compound & symmetry & case & method & surface energy γ [J m-2] \\
\hline
C4N4Te & P212121 & (100) surface & r²SCAN+rVV10 & 0.2 \\